DFT results

1. Si(100)-(2×1), with one H on each dimer atom, recoil ejection of H from the surface, kick 50° from the outward normal at a random open azimuth to the H atom, which has 1 H-Si bond to the surface and is outermost, 1.18 nm² cell at 0 K: r2SCAN meta-GGA (remark: this method missed its lab check on differences between elements' cohesive energies) single-point removal energy of neutral H with no geometry optimization 3.51 eV